Relaxed structures from a DFT study of these cases:
- a 2-atom Nb cluster on bare TaC(100)
- a single Nb adatom on bare TaC(100)
- a 3-atom Nb cluster on bare TaC(100)
- a 4-atom Nb cluster on bare TaC(100)
- a 5-atom Nb cluster on bare TaC(100)
- a 6-atom Nb cluster on bare TaC(100)

They can include metastable forms and reference structures, such as a clean host or a free molecule. Learned potentials proposed many of the starting structures, and made any amorphous part.

A slab (C52Nb4Ta52, net moment 1.1 μB), relaxed in PBEsol with the first 52 atoms held:
108
Lattice="11.3545 0 0 0 11.3545 0 0 0 25.2" pbc="T T F"
C 0 0 2
Ta 2.184 0.437 2
C 4.367 0.873 2
Ta 6.551 1.31 2
C 8.734 1.747 2
Ta 10.918 2.184 2
C 1.747 2.62 2
Ta 3.93 3.057 2
C 6.114 3.494 2
Ta 8.298 3.93 2
C 10.481 4.367 2
Ta 1.31 4.804 2
C 3.494 5.24 2
Ta 5.677 5.677 2
C 7.861 6.114 2
Ta 10.044 6.551 2
C 0.873 6.987 2
Ta 3.057 7.424 2
C 5.24 7.861 2
Ta 7.424 8.298 2
C 9.608 8.734 2
Ta 0.437 9.171 2
C 2.62 9.608 2
Ta 4.804 10.044 2
C 6.987 10.481 2
Ta 9.171 10.918 2
Ta 0 0 4.227
C 2.184 0.437 4.227
Ta 4.367 0.873 4.227
C 6.551 1.31 4.227
Ta 8.734 1.747 4.227
C 10.918 2.184 4.227
Ta 1.747 2.62 4.227
C 3.93 3.057 4.227
Ta 6.114 3.494 4.227
C 8.298 3.93 4.227
Ta 10.481 4.367 4.227
C 1.31 4.804 4.227
Ta 3.494 5.24 4.227
C 5.677 5.677 4.227
Ta 7.861 6.114 4.227
C 10.044 6.551 4.227
Ta 0.873 6.987 4.227
C 3.057 7.424 4.227
Ta 5.24 7.861 4.227
C 7.424 8.298 4.227
Ta 9.608 8.734 4.227
C 0.437 9.171 4.227
Ta 2.62 9.608 4.227
C 4.804 10.044 4.227
Ta 6.987 10.481 4.227
C 9.171 10.918 4.227
Ta 2.197 0.446 6.396
Ta 10.915 2.183 6.379
C 6.111 3.492 6.401
Ta 8.275 3.924 6.407
Ta 1.333 4.804 6.39
Ta 10.046 6.55 6.379
Ta 3.064 7.416 6.394
Ta 7.421 8.293 6.39
Ta 0.434 9.175 6.385
Ta 4.808 10.051 6.395
Ta 9.159 10.921 6.391
C 11.352 0.001 6.452
C 4.363 0.871 6.472
Ta 6.529 1.328 6.468
C 8.733 1.746 6.464
C 1.741 2.62 6.463
Ta 3.943 3.062 6.463
C 10.48 4.367 6.455
C 3.494 5.243 6.472
Ta 5.671 5.651 6.469
C 7.865 6.114 6.465
C 0.877 6.989 6.455
C 5.241 7.859 6.47
C 9.606 8.734 6.454
C 2.621 9.609 6.454
C 6.986 10.479 6.471
Ta 8.785 1.738 8.544
Ta 1.675 2.609 8.534
Ta 10.469 4.374 8.521
Ta 7.908 6.144 8.544
Ta 0.855 6.993 8.519
Ta 5.242 7.893 8.54
Ta 9.617 8.745 8.519
Ta 2.601 9.591 8.52
Ta 7.011 10.454 8.543
Ta 0.002 11.34 8.517
Ta 4.328 0.79 8.601
C 3.898 3.053 8.645
Ta 6.157 3.499 8.565
Ta 3.433 5.304 8.603
C 2.169 0.429 8.71
C 6.559 1.302 8.744
C 10.914 2.181 8.701
C 8.334 3.936 8.697
C 1.301 4.814 8.71
C 5.693 5.684 8.744
C 10.053 6.556 8.693
C 3.053 7.436 8.71
C 7.428 8.301 8.711
C 0.434 9.173 8.691
C 4.799 10.032 8.717
C 9.173 10.91 8.705
Nb 4.066 3.088 10.69
Nb 6.381 1.957 10.811
Nb 5.785 5.006 10.809
Nb 5.904 3.447 12.723

A slab (C52Nb5Ta52, net moment 2.9 μB), relaxed in r2SCAN+rVV10 with the first 52 atoms held:
109
Lattice="11.3545 0 0 0 11.3545 0 0 0 25.2" pbc="T T F"
C 0 0 2
Ta 2.184 0.437 2
C 4.367 0.873 2
Ta 6.551 1.31 2
C 8.734 1.747 2
Ta 10.918 2.184 2
C 1.747 2.62 2
Ta 3.93 3.057 2
C 6.114 3.494 2
Ta 8.298 3.93 2
C 10.481 4.367 2
Ta 1.31 4.804 2
C 3.494 5.24 2
Ta 5.677 5.677 2
C 7.861 6.114 2
Ta 10.044 6.551 2
C 0.873 6.987 2
Ta 3.057 7.424 2
C 5.24 7.861 2
Ta 7.424 8.298 2
C 9.608 8.734 2
Ta 0.437 9.171 2
C 2.62 9.608 2
Ta 4.804 10.044 2
C 6.987 10.481 2
Ta 9.171 10.918 2
Ta 0 0 4.227
C 2.184 0.437 4.227
Ta 4.367 0.873 4.227
C 6.551 1.31 4.227
Ta 8.734 1.747 4.227
C 10.918 2.184 4.227
Ta 1.747 2.62 4.227
C 3.93 3.057 4.227
Ta 6.114 3.494 4.227
C 8.298 3.93 4.227
Ta 10.481 4.367 4.227
C 1.31 4.804 4.227
Ta 3.494 5.24 4.227
C 5.677 5.677 4.227
Ta 7.861 6.114 4.227
C 10.044 6.551 4.227
Ta 0.873 6.987 4.227
C 3.057 7.424 4.227
Ta 5.24 7.861 4.227
C 7.424 8.298 4.227
Ta 9.608 8.734 4.227
C 0.437 9.171 4.227
Ta 2.62 9.608 4.227
C 4.804 10.044 4.227
Ta 6.987 10.481 4.227
C 9.171 10.918 4.227
Ta 2.2 0.457 6.398
Ta 6.533 1.318 6.399
Ta 10.927 2.194 6.386
Ta 1.311 4.798 6.403
C 7.86 6.109 6.409
Ta 3.072 7.417 6.394
Ta 0.423 9.166 6.389
Ta 4.81 10.046 6.393
Ta 9.171 10.903 6.388
C 0.006 0 6.471
C 4.367 0.876 6.488
C 8.739 1.737 6.485
C 1.747 2.625 6.496
Ta 3.941 3.083 6.542
C 6.115 3.489 6.455
Ta 8.294 3.947 6.505
C 10.485 4.36 6.487
C 3.489 5.248 6.467
Ta 5.672 5.666 6.495
Ta 10.035 6.547 6.483
C 0.875 6.99 6.478
C 5.238 7.866 6.482
Ta 7.428 8.267 6.506
C 9.607 8.734 6.487
C 2.62 9.618 6.467
C 6.99 10.48 6.491
Ta 0.022 0.003 8.539
Ta 2.6 9.625 8.534
Ta 4.359 0.827 8.595
Ta 8.771 1.687 8.554
Ta 1.723 2.598 8.598
Ta 6.157 3.397 8.64
Ta 10.536 4.323 8.633
Ta 3.416 5.289 8.638
C 5.668 5.683 8.602
Ta 7.856 6.103 8.583
C 10.061 6.549 8.64
Ta 0.906 7.018 8.559
Ta 5.169 7.933 8.617
Ta 9.641 8.801 8.636
Ta 6.982 10.519 8.563
C 2.182 0.436 8.724
C 6.578 1.282 8.73
C 10.927 2.173 8.746
C 3.936 3.078 8.697
C 8.311 3.905 8.738
C 1.3 4.812 8.738
C 3.04 7.448 8.737
C 7.417 8.29 8.732
C 0.443 9.187 8.722
C 9.175 10.912 8.739
C 4.803 10.058 8.751
Nb 5.709 5.577 10.648
Nb 4.223 3.38 10.696
Nb 9.838 6.496 10.702
Nb 8.195 4.493 10.809
Nb 7.57 7.648 10.799

A slab (C52Nb5Ta52, net moment 3.1 μB), relaxed in r2SCAN+rVV10 with the first 52 atoms held:
109
Lattice="11.3545 0 0 0 11.3545 0 0 0 25.2" pbc="T T F"
C 0 0 2
Ta 2.184 0.437 2
C 4.367 0.873 2
Ta 6.551 1.31 2
C 8.734 1.747 2
Ta 10.918 2.184 2
C 1.747 2.62 2
Ta 3.93 3.057 2
C 6.114 3.494 2
Ta 8.298 3.93 2
C 10.481 4.367 2
Ta 1.31 4.804 2
C 3.494 5.24 2
Ta 5.677 5.677 2
C 7.861 6.114 2
Ta 10.044 6.551 2
C 0.873 6.987 2
Ta 3.057 7.424 2
C 5.24 7.861 2
Ta 7.424 8.298 2
C 9.608 8.734 2
Ta 0.437 9.171 2
C 2.62 9.608 2
Ta 4.804 10.044 2
C 6.987 10.481 2
Ta 9.171 10.918 2
Ta 0 0 4.227
C 2.184 0.437 4.227
Ta 4.367 0.873 4.227
C 6.551 1.31 4.227
Ta 8.734 1.747 4.227
C 10.918 2.184 4.227
Ta 1.747 2.62 4.227
C 3.93 3.057 4.227
Ta 6.114 3.494 4.227
C 8.298 3.93 4.227
Ta 10.481 4.367 4.227
C 1.31 4.804 4.227
Ta 3.494 5.24 4.227
C 5.677 5.677 4.227
Ta 7.861 6.114 4.227
C 10.044 6.551 4.227
Ta 0.873 6.987 4.227
C 3.057 7.424 4.227
Ta 5.24 7.861 4.227
C 7.424 8.298 4.227
Ta 9.608 8.734 4.227
C 0.437 9.171 4.227
Ta 2.62 9.608 4.227
C 4.804 10.044 4.227
Ta 6.987 10.481 4.227
C 9.171 10.918 4.227
Ta 2.184 0.448 6.394
Ta 6.538 1.324 6.39
Ta 10.927 2.202 6.392
Ta 8.289 3.957 6.407
C 3.491 5.242 6.411
Ta 7.431 8.273 6.4
Ta 0.438 9.152 6.397
Ta 4.812 10.038 6.389
Ta 9.173 10.9 6.383
C 4.365 0.873 6.491
C 8.728 1.746 6.467
C 1.74 2.617 6.484
Ta 3.913 3.084 6.51
C 6.11 3.49 6.486
C 10.476 4.363 6.464
Ta 1.298 4.815 6.502
Ta 5.681 5.675 6.492
C 7.867 6.112 6.505
Ta 10.061 6.533 6.548
C 0.876 6.993 6.463
Ta 3.065 7.404 6.504
C 5.25 7.865 6.488
C 9.613 8.733 6.487
C 2.624 9.616 6.484
C 6.993 10.478 6.469
C 11.353 11.352 6.464
Ta 8.735 1.713 8.533
Ta 7.001 10.493 8.537
Ta 11.339 11.345 8.534
Ta 4.384 0.833 8.563
Ta 1.701 2.533 8.625
Ta 6.167 3.426 8.633
Ta 10.421 4.278 8.638
C 1.301 4.801 8.61
Ta 3.497 5.245 8.587
Ta 7.871 6.135 8.636
Ta 5.276 7.943 8.633
Ta 9.601 8.788 8.587
Ta 2.61 9.674 8.557
C 2.182 0.436 8.744
C 6.547 1.298 8.732
C 10.9 2.157 8.727
C 3.911 3.052 8.732
C 8.286 3.893 8.727
C 5.699 5.679 8.651
C 10.064 6.54 8.698
Ta 0.877 7.088 8.654
C 3.069 7.449 8.735
C 7.433 8.315 8.726
C 0.453 9.205 8.723
C 4.812 10.056 8.745
C 9.171 10.912 8.723
Nb 1.302 4.92 10.653
Nb 5.494 5.624 10.707
Nb 10.352 6.307 10.696
Nb 3.804 3.7 10.797
Nb 3.197 6.871 10.801

A slab (C52Nb5Ta52), relaxed in r2SCAN+rVV10 with the first 52 atoms held:
109
Lattice="11.3545 0 0 0 11.3545 0 0 0 25.2" pbc="T T F"
C 0 0 2
Ta 2.184 0.437 2
C 4.367 0.873 2
Ta 6.551 1.31 2
C 8.734 1.747 2
Ta 10.918 2.184 2
C 1.747 2.62 2
Ta 3.93 3.057 2
C 6.114 3.494 2
Ta 8.298 3.93 2
C 10.481 4.367 2
Ta 1.31 4.804 2
C 3.494 5.24 2
Ta 5.677 5.677 2
C 7.861 6.114 2
Ta 10.044 6.551 2
C 0.873 6.987 2
Ta 3.057 7.424 2
C 5.24 7.861 2
Ta 7.424 8.298 2
C 9.608 8.734 2
Ta 0.437 9.171 2
C 2.62 9.608 2
Ta 4.804 10.044 2
C 6.987 10.481 2
Ta 9.171 10.918 2
Ta 0 0 4.227
C 2.184 0.437 4.227
Ta 4.367 0.873 4.227
C 6.551 1.31 4.227
Ta 8.734 1.747 4.227
C 10.918 2.184 4.227
Ta 1.747 2.62 4.227
C 3.93 3.057 4.227
Ta 6.114 3.494 4.227
C 8.298 3.93 4.227
Ta 10.481 4.367 4.227
C 1.31 4.804 4.227
Ta 3.494 5.24 4.227
C 5.677 5.677 4.227
Ta 7.861 6.114 4.227
C 10.044 6.551 4.227
Ta 0.873 6.987 4.227
C 3.057 7.424 4.227
Ta 5.24 7.861 4.227
C 7.424 8.298 4.227
Ta 9.608 8.734 4.227
C 0.437 9.171 4.227
Ta 2.62 9.608 4.227
C 4.804 10.044 4.227
Ta 6.987 10.481 4.227
C 9.171 10.918 4.227
Ta 2.195 0.449 6.397
Ta 6.529 1.325 6.395
Ta 10.933 2.205 6.395
Ta 8.285 3.941 6.396
Ta 10.057 6.54 6.396
Ta 7.409 8.276 6.395
Ta 0.458 9.156 6.395
Ta 4.793 10.032 6.397
Ta 9.171 10.918 6.374
C -0.001 0.002 6.467
C 4.366 0.872 6.493
C 8.732 1.746 6.467
C 1.742 2.619 6.479
Ta 3.922 3.074 6.528
C 6.115 3.489 6.479
C 10.48 4.368 6.493
Ta 1.327 4.812 6.528
C 3.494 5.24 6.469
Ta 5.661 5.669 6.528
C 7.862 6.113 6.493
C 0.873 6.992 6.479
Ta 3.066 7.407 6.528
C 5.245 7.861 6.479
C 9.61 8.735 6.467
C 2.621 9.609 6.493
C 6.989 10.479 6.467
Ta 8.75 1.727 8.533
Ta 9.592 8.754 8.533
Ta 7.007 10.497 8.533
Ta 11.335 11.339 8.533
Ta 4.386 0.832 8.6
Ta 1.689 2.538 8.641
Ta 6.197 3.436 8.64
Ta 10.44 4.348 8.6
Ta 7.902 6.133 8.6
Ta 0.791 7.045 8.64
Ta 5.298 7.943 8.641
Ta 2.601 9.649 8.6
C 2.171 0.427 8.749
C 6.565 1.295 8.732
C 10.903 2.169 8.733
C 3.927 3.059 8.659
C 8.308 3.918 8.749
C 1.312 4.808 8.659
Ta 3.494 5.24 8.701
C 5.675 5.673 8.659
C 10.034 6.563 8.748
C 3.061 7.422 8.659
C 7.439 8.312 8.733
C 0.422 9.186 8.732
C 4.816 10.054 8.748
C 9.171 10.918 8.701
Nb 3.925 3.038 10.7
Nb 1.291 4.81 10.7
Nb 5.697 5.671 10.7
Nb 3.062 7.443 10.7
Nb 3.493 5.241 11.798

A slab (C52Nb5Ta52, net moment 2 μB), relaxed in RPBE with the first 52 atoms held:
109
Lattice="11.3545 0 0 0 11.3545 0 0 0 25.2" pbc="T T F"
C 0 0 2
Ta 2.184 0.437 2
C 4.367 0.873 2
Ta 6.551 1.31 2
C 8.734 1.747 2
Ta 10.918 2.184 2
C 1.747 2.62 2
Ta 3.93 3.057 2
C 6.114 3.494 2
Ta 8.298 3.93 2
C 10.481 4.367 2
Ta 1.31 4.804 2
C 3.494 5.24 2
Ta 5.677 5.677 2
C 7.861 6.114 2
Ta 10.044 6.551 2
C 0.873 6.987 2
Ta 3.057 7.424 2
C 5.24 7.861 2
Ta 7.424 8.298 2
C 9.608 8.734 2
Ta 0.437 9.171 2
C 2.62 9.608 2
Ta 4.804 10.044 2
C 6.987 10.481 2
Ta 9.171 10.918 2
Ta 0 0 4.227
C 2.184 0.437 4.227
Ta 4.367 0.873 4.227
C 6.551 1.31 4.227
Ta 8.734 1.747 4.227
C 10.918 2.184 4.227
Ta 1.747 2.62 4.227
C 3.93 3.057 4.227
Ta 6.114 3.494 4.227
C 8.298 3.93 4.227
Ta 10.481 4.367 4.227
C 1.31 4.804 4.227
Ta 3.494 5.24 4.227
C 5.677 5.677 4.227
Ta 7.861 6.114 4.227
C 10.044 6.551 4.227
Ta 0.873 6.987 4.227
C 3.057 7.424 4.227
Ta 5.24 7.861 4.227
C 7.424 8.298 4.227
Ta 9.608 8.734 4.227
C 0.437 9.171 4.227
Ta 2.62 9.608 4.227
C 4.804 10.044 4.227
Ta 6.987 10.481 4.227
C 9.171 10.918 4.227
Ta 2.184 0.447 6.429
Ta 6.539 1.321 6.422
Ta 10.924 2.2 6.424
Ta 8.289 3.951 6.44
C 3.492 5.242 6.448
Ta 7.43 8.278 6.434
Ta 0.44 9.155 6.432
Ta 4.81 10.039 6.423
Ta 9.173 10.903 6.414
C 4.366 0.873 6.519
C 8.728 1.745 6.494
C 1.74 2.618 6.516
Ta 3.915 3.079 6.543
C 6.11 3.49 6.517
C 10.476 4.364 6.497
Ta 1.298 4.815 6.531
Ta 5.682 5.675 6.519
C 7.867 6.112 6.534
C 0.876 6.992 6.495
Ta 3.064 7.409 6.535
C 5.25 7.865 6.52
C 9.613 8.734 6.517
C 2.624 9.615 6.512
C 6.992 10.479 6.496
C 11.353 11.353 6.491
Ta 10.061 6.535 6.579
Ta 4.382 0.836 8.62
Ta 8.732 1.718 8.587
Ta 3.498 5.245 8.642
Ta 9.604 8.786 8.642
Ta 2.614 9.67 8.613
Ta 7.001 10.491 8.592
Ta 11.341 11.346 8.588
Ta 1.702 2.537 8.681
Ta 6.161 3.431 8.69
Ta 10.421 4.286 8.698
C 1.301 4.803 8.674
C 5.696 5.68 8.712
Ta 7.874 6.133 8.691
Ta 0.88 7.082 8.712
Ta 5.278 7.937 8.691
C 2.182 0.435 8.816
C 6.546 1.297 8.801
C 10.899 2.158 8.797
C 3.91 3.055 8.805
C 8.282 3.894 8.795
C 10.068 6.543 8.753
C 3.072 7.446 8.811
C 7.437 8.314 8.8
C 0.453 9.206 8.796
C 4.814 10.056 8.815
C 9.171 10.914 8.791
Nb 1.289 4.91 10.74
Nb 5.512 5.623 10.79
Nb 10.352 6.327 10.772
Nb 3.805 3.696 10.891
Nb 3.191 6.866 10.898

A slab (C52Nb5Ta52), relaxed in PBEsol with the first 52 atoms held:
109
Lattice="11.3545 0 0 0 11.3545 0 0 0 25.2" pbc="T T F"
C 0 0 2
Ta 2.184 0.437 2
C 4.367 0.873 2
Ta 6.551 1.31 2
C 8.734 1.747 2
Ta 10.918 2.184 2
C 1.747 2.62 2
Ta 3.93 3.057 2
C 6.114 3.494 2
Ta 8.298 3.93 2
C 10.481 4.367 2
Ta 1.31 4.804 2
C 3.494 5.24 2
Ta 5.677 5.677 2
C 7.861 6.114 2
Ta 10.044 6.551 2
C 0.873 6.987 2
Ta 3.057 7.424 2
C 5.24 7.861 2
Ta 7.424 8.298 2
C 9.608 8.734 2
Ta 0.437 9.171 2
C 2.62 9.608 2
Ta 4.804 10.044 2
C 6.987 10.481 2
Ta 9.171 10.918 2
Ta 0 0 4.227
C 2.184 0.437 4.227
Ta 4.367 0.873 4.227
C 6.551 1.31 4.227
Ta 8.734 1.747 4.227
C 10.918 2.184 4.227
Ta 1.747 2.62 4.227
C 3.93 3.057 4.227
Ta 6.114 3.494 4.227
C 8.298 3.93 4.227
Ta 10.481 4.367 4.227
C 1.31 4.804 4.227
Ta 3.494 5.24 4.227
C 5.677 5.677 4.227
Ta 7.861 6.114 4.227
C 10.044 6.551 4.227
Ta 0.873 6.987 4.227
C 3.057 7.424 4.227
Ta 5.24 7.861 4.227
C 7.424 8.298 4.227
Ta 9.608 8.734 4.227
C 0.437 9.171 4.227
Ta 2.62 9.608 4.227
C 4.804 10.044 4.227
Ta 6.987 10.481 4.227
C 9.171 10.918 4.227
C 11.352 -0.001 6.449
Ta 2.182 0.445 6.389
Ta 6.543 1.321 6.387
Ta 10.921 2.2 6.388
Ta 8.288 3.945 6.399
C 3.493 5.241 6.395
C 0.876 6.993 6.439
Ta 7.429 8.285 6.394
Ta 0.441 9.157 6.395
Ta 4.811 10.04 6.387
Ta 9.175 10.904 6.379
C 4.367 0.871 6.471
C 8.729 1.746 6.453
C 1.739 2.617 6.467
Ta 3.92 3.077 6.483
C 6.111 3.489 6.47
C 10.476 4.364 6.456
Ta 1.298 4.818 6.461
Ta 5.681 5.673 6.46
C 7.866 6.112 6.484
Ta 10.066 6.534 6.511
Ta 3.066 7.41 6.476
C 5.251 7.866 6.474
C 9.614 8.734 6.47
C 2.625 9.617 6.464
C 6.993 10.479 6.453
Ta 4.383 0.835 8.539
Ta 8.735 1.723 8.517
Ta 3.49 5.248 8.546
Ta 2.617 9.669 8.533
Ta 7 10.49 8.518
Ta 11.341 11.343 8.514
Ta 1.705 2.532 8.585
Ta 6.157 3.435 8.609
Ta 10.419 4.298 8.618
C 1.306 4.798 8.579
C 5.694 5.682 8.628
Ta 7.871 6.129 8.585
Ta 0.892 7.085 8.613
Ta 5.276 7.934 8.604
Ta 9.602 8.777 8.56
C 2.184 0.436 8.722
C 6.544 1.298 8.711
C 10.9 2.163 8.706
C 3.909 3.057 8.713
C 8.282 3.899 8.709
C 10.073 6.542 8.678
C 3.074 7.446 8.721
C 7.438 8.31 8.712
C 0.455 9.207 8.707
C 4.814 10.055 8.721
C 9.172 10.912 8.7
Nb 1.303 4.907 10.611
Nb 5.48 5.609 10.666
Nb 10.51 6.38 10.659
Nb 3.805 3.713 10.756
Nb 3.164 6.836 10.772

A slab (C52Nb5Ta52), relaxed in RPBE with the first 52 atoms held:
109
Lattice="11.3545 0 0 0 11.3545 0 0 0 25.2" pbc="T T F"
C 0 0 2
Ta 2.184 0.437 2
C 4.367 0.873 2
Ta 6.551 1.31 2
C 8.734 1.747 2
Ta 10.918 2.184 2
C 1.747 2.62 2
Ta 3.93 3.057 2
C 6.114 3.494 2
Ta 8.298 3.93 2
C 10.481 4.367 2
Ta 1.31 4.804 2
C 3.494 5.24 2
Ta 5.677 5.677 2
C 7.861 6.114 2
Ta 10.044 6.551 2
C 0.873 6.987 2
Ta 3.057 7.424 2
C 5.24 7.861 2
Ta 7.424 8.298 2
C 9.608 8.734 2
Ta 0.437 9.171 2
C 2.62 9.608 2
Ta 4.804 10.044 2
C 6.987 10.481 2
Ta 9.171 10.918 2
Ta 0 0 4.227
C 2.184 0.437 4.227
Ta 4.367 0.873 4.227
C 6.551 1.31 4.227
Ta 8.734 1.747 4.227
C 10.918 2.184 4.227
Ta 1.747 2.62 4.227
C 3.93 3.057 4.227
Ta 6.114 3.494 4.227
C 8.298 3.93 4.227
Ta 10.481 4.367 4.227
C 1.31 4.804 4.227
Ta 3.494 5.24 4.227
C 5.677 5.677 4.227
Ta 7.861 6.114 4.227
C 10.044 6.551 4.227
Ta 0.873 6.987 4.227
C 3.057 7.424 4.227
Ta 5.24 7.861 4.227
C 7.424 8.298 4.227
Ta 9.608 8.734 4.227
C 0.437 9.171 4.227
Ta 2.62 9.608 4.227
C 4.804 10.044 4.227
Ta 6.987 10.481 4.227
C 9.171 10.918 4.227
Ta 2.192 0.449 6.427
Ta 6.532 1.324 6.426
Ta 10.931 2.202 6.426
Ta 8.286 3.939 6.427
Ta 10.056 6.542 6.427
Ta 7.41 8.279 6.426
Ta 0.455 9.157 6.426
Ta 4.795 10.032 6.427
Ta 9.171 10.918 6.405
C 11.353 0.001 6.495
C 4.366 0.872 6.521
C 8.733 1.745 6.495
C 1.743 2.62 6.511
C 6.114 3.49 6.511
C 10.479 4.368 6.521
C 3.494 5.24 6.504
C 7.863 6.113 6.521
C 0.873 6.991 6.511
C 5.244 7.861 6.511
C 9.609 8.736 6.495
C 2.621 9.609 6.521
C 6.989 10.48 6.495
Ta 3.922 3.072 6.564
Ta 1.325 4.812 6.563
Ta 5.662 5.669 6.564
Ta 3.065 7.409 6.563
Ta 8.747 1.729 8.588
Ta 9.595 8.752 8.588
Ta 7.005 10.494 8.588
Ta 11.336 11.342 8.588
Ta 4.385 0.831 8.651
Ta 1.692 2.544 8.7
C 3.927 3.056 8.723
Ta 6.19 3.439 8.7
Ta 10.439 4.349 8.651
C 1.31 4.808 8.723
C 5.678 5.673 8.723
Ta 7.903 6.132 8.651
Ta 0.797 7.042 8.7
C 3.061 7.425 8.723
Ta 5.295 7.937 8.7
Ta 2.602 9.65 8.651
C 2.172 0.428 8.819
C 6.564 1.293 8.804
C 10.901 2.171 8.804
C 8.306 3.919 8.82
Ta 3.494 5.24 8.763
C 10.036 6.562 8.819
C 7.441 8.31 8.804
C 0.424 9.188 8.804
C 4.815 10.053 8.819
C 9.171 10.918 8.769
Nb 3.926 3.033 10.787
Nb 1.286 4.809 10.787
Nb 5.701 5.673 10.787
Nb 3.062 7.448 10.787
Nb 3.494 5.241 11.926

A slab (C52Nb5Ta52), relaxed in PBEsol with the first 52 atoms held:
109
Lattice="11.3545 0 0 0 11.3545 0 0 0 25.2" pbc="T T F"
C 0 0 2
Ta 2.184 0.437 2
C 4.367 0.873 2
Ta 6.551 1.31 2
C 8.734 1.747 2
Ta 10.918 2.184 2
C 1.747 2.62 2
Ta 3.93 3.057 2
C 6.114 3.494 2
Ta 8.298 3.93 2
C 10.481 4.367 2
Ta 1.31 4.804 2
C 3.494 5.24 2
Ta 5.677 5.677 2
C 7.861 6.114 2
Ta 10.044 6.551 2
C 0.873 6.987 2
Ta 3.057 7.424 2
C 5.24 7.861 2
Ta 7.424 8.298 2
C 9.608 8.734 2
Ta 0.437 9.171 2
C 2.62 9.608 2
Ta 4.804 10.044 2
C 6.987 10.481 2
Ta 9.171 10.918 2
Ta 0 0 4.227
C 2.184 0.437 4.227
Ta 4.367 0.873 4.227
C 6.551 1.31 4.227
Ta 8.734 1.747 4.227
C 10.918 2.184 4.227
Ta 1.747 2.62 4.227
C 3.93 3.057 4.227
Ta 6.114 3.494 4.227
C 8.298 3.93 4.227
Ta 10.481 4.367 4.227
C 1.31 4.804 4.227
Ta 3.494 5.24 4.227
C 5.677 5.677 4.227
Ta 7.861 6.114 4.227
C 10.044 6.551 4.227
Ta 0.873 6.987 4.227
C 3.057 7.424 4.227
Ta 5.24 7.861 4.227
C 7.424 8.298 4.227
Ta 9.608 8.734 4.227
C 0.437 9.171 4.227
Ta 2.62 9.608 4.227
C 4.804 10.044 4.227
Ta 6.987 10.481 4.227
C 9.171 10.918 4.227
Ta 2.191 0.448 6.388
Ta 6.533 1.323 6.388
Ta 10.931 2.201 6.388
Ta 8.286 3.938 6.388
C 3.494 5.24 6.449
Ta 10.056 6.543 6.388
Ta 7.411 8.28 6.388
Ta 0.455 9.158 6.388
Ta 4.796 10.033 6.388
Ta 9.171 10.918 6.371
C 11.353 0.002 6.452
C 4.366 0.871 6.473
C 8.732 1.746 6.452
C 1.742 2.619 6.464
Ta 3.922 3.073 6.5
C 6.115 3.489 6.463
C 10.479 4.368 6.473
Ta 1.327 4.812 6.5
Ta 5.661 5.669 6.5
C 7.863 6.113 6.473
C 0.872 6.992 6.464
Ta 3.066 7.408 6.5
C 5.245 7.862 6.464
C 9.61 8.736 6.452
C 2.621 9.61 6.473
C 6.989 10.479 6.452
Ta 8.748 1.73 8.514
Ta 9.594 8.751 8.514
Ta 7.005 10.495 8.514
Ta 11.337 11.341 8.514
Ta 4.384 0.833 8.567
Ta 1.694 2.545 8.612
C 3.927 3.059 8.633
Ta 6.189 3.441 8.612
Ta 10.441 4.35 8.567
C 1.312 4.807 8.633
C 5.675 5.674 8.633
Ta 7.901 6.131 8.567
Ta 0.798 7.04 8.612
C 3.061 7.422 8.633
Ta 5.293 7.936 8.612
Ta 2.603 9.648 8.567
C 2.173 0.428 8.725
C 6.563 1.295 8.713
C 10.903 2.171 8.713
C 8.306 3.92 8.725
Ta 3.494 5.24 8.661
C 10.036 6.561 8.725
C 7.439 8.309 8.713
C 0.425 9.186 8.713
C 4.814 10.053 8.725
C 9.171 10.918 8.681
Nb 3.924 3.05 10.662
Nb 1.303 4.81 10.662
Nb 5.684 5.671 10.662
Nb 3.063 7.431 10.662
Nb 3.494 5.24 11.749
